When orthorhombic Sc5Si2Te in Fmmm, no. 69 is calculated with r2SCAN, the lattice constant a is 10.16 Å, the lattice constant b is 10.16 Å and the lattice constant c is 12.84 Å. When a strontium substitutional on tungsten in monoclinic WP2 (1 of 12 replaced) is calculated with r2SCAN, the lattice constant a is 8.619 Å, the lattice constant b is 3.263 Å, the lattice constant c is 7.483 Å, the mean distance from the doped site to its 11 nearest neighbours is 2.935 Å and the change in volume per atom is 4.235 %. We ran r2SCAN on N substituting for O in CaO in P63/mmc (1 in 16) (remark: doubtful: the run may have ended in a false, metastable or unconverged electronic or spin state) and found that its lattice constant a is 3.988 Å and its lattice constant c is 4.791 Å. We ran r2SCAN on a silver substitutional on mercury in orthorhombic ordered Cd0.75Hg0.25Te in Amm2, no. 38 (1 of 4 replaced) and found that its lattice constant a is 4.627 Å, its lattice constant b is 9.259 Å, its lattice constant c is 13.07 Å, its mean distance from the doped site to its 4 nearest neighbours is 2.779 Å and its change in volume per atom is -0.905 %. We ran r2SCAN on a silicon substitutional on carbon (next to 1 Hf and 5 Ti) in monoclinic Hf2Ti3C4 in C2/m, no. 12 (1 of 12 replaced) and found that its lattice constant a is 10.51 Å, its lattice constant b is 3.191 Å, its lattice constant c is 7.739 Å, its mean distance from the doped site to its 6 nearest neighbours is 2.386 Å and its change in volume per atom is 3.909 %. We ran r2SCAN on orthorhombic Mg2Zn5Te7 in Imm2, no. 44 and found that its lattice constant a is 4.387 Å, its lattice constant b is 30.79 Å and its lattice constant c is 6.225 Å. We ran r2SCAN on a nitrogen substitutional on carbon (site 2 of 2) in hexagonal Hf4GaC3 in P63/mmc, no. 194 (1 of 18 replaced) and found that its lattice constant a is 3.292 Å, its lattice constant c is 24.41 Å, its mean distance from the doped site to its 6 nearest neighbours is 2.305 Å and its change in volume per atom is -0.455 %. When a lithium substitutional on zinc in rhombohedral Sc4AuZnGa2 in R-3m, no. 166 (1 of 4 replaced) is calculated with r2SCAN, the lattice constant a is 4.747 Å, the lattice constant c is 23.30 Å, the mean distance from the doped site to its 8 nearest neighbours is 2.951 Å and the change in volume per atom is 0.385 %. We ran PBEsol on a (010) film of Ag2PdF4 (approximately 9 Å thick, indexed in the unit cell of the ordered structure) and found that its lattice constant a is 4.016 Å, its lattice constant b is 5.654 Å, its mean distance to the nearest neighbour is 2.067 Å and its height between the outermost atoms is 8.085 Å. We ran r2SCAN on a lead substitutional on cadmium in sphalerite-type CdTe (1 of 16 replaced) and found that its lattice constant a is 6.604 Å, its mean distance from the doped site to its 4 nearest neighbours is 3.105 Å and its change in volume per atom is 2.140 %. We ran PBEsol on a hafnium substitutional on yttrium in orthorhombic Y2Pt3CuGa4 in C222, no. 21 (1 of 6 replaced) and found that its lattice constant a is 5.703 Å, its lattice constant b is 5.728 Å, its lattice constant c is 10.74 Å, its mean distance from the doped site to its 16 nearest neighbours is 3.211 Å and its change in volume per atom is -1.341 %. When a nitrogen substitutional on oxygen (site 1 of 2) in tetragonal KNaWO2F4 in P4/nmm, no. 129 (doped with 25% nitrogen) is calculated with HSE06, the lattice constant a is 5.983 Å, the lattice constant c is 8.537 Å, the mean distance from the doped site to its nearest neighbour is 1.725 Å and the change in volume per atom is 0.570 %. We ran r2SCAN on Sr2IrPt3Al4 in C222 and found that its lattice constant a is 6.087 Å, its lattice constant b is 6.112 Å and its lattice constant c is 10.42 Å. When tetragonal Nb4Mn5Al in P4/mmm, no. 123 is calculated with PBEsol, the lattice constant a is 3.025 Å, the lattice constant c is 14.83 Å, the density is 8.240 g/cm³, the mean distance to the nearest neighbour is 2.588 Å and the shortest distance between two atoms is 2.562 Å. We ran r2SCAN on a substitutional tungsten atom (11-fold site) in ω-Ti (1 of 48 replaced) and found that its lattice constant a is 4.572 Å, its lattice constant c is 2.814 Å, its mean distance from the doped site to its 11 nearest neighbours is 2.855 Å and its change in volume per atom is -0.194 %. When Zn substituting for Pd (13-fold site) in Pd3Au2Al in Cmmm (5.56% Zn) is calculated with r2SCAN, the lattice constant a is 4.125 Å, the lattice constant b is 12.26 Å, the lattice constant c is 7.370 Å, the mean distance from the doped site to its 13 nearest neighbours is 2.865 Å and the change in volume per atom is 0.040 %.